{"compound": "YAu2Mg2", "space_group": "I4/mmm", "method": "r2SCAN", "density of states within about 0.2 eV of the Fermi energy [states/eV per atom]": 0.499, "Drude ħω_p (rms average over x, y and z) [eV]": 6.073, "intraband plasma frequency ω_p (E ∥ ab) [eV]": 6.165, "ħω_p,c [eV]": 5.884, "directionally averaged resistivity–mean free path product [10⁻¹⁶ Ω m²]": 10.57, "ρλ perpendicular to the c-axis [10⁻¹⁶ Ω m²]": 10.13}